Crystal, Space group, System, Theory, Remark, log10 of the equilibrium association constant K = [XY]/([X][Y]) in dilute solution at 100 °C (pair and free-solute concentrations per host atom), log10 of the equilibrium association constant K = [XY]/([X][Y]) in dilute solution at 400 °C (pair and free-solute concentrations per host atom)
Ru, P63/mmc, "defect pair of titanium and off-center fluorine, each replacing one ruthenium atom,, supercell with 96 lattice sites", PBEsol on rescaled r2SCAN geometries, "not checked against measurements; may include binding to the vacancy beside F; the interaction reaches far, so further shells and periodic images may matter; only an order of magnitude, with no vibrational entropy", 13.5, 7.7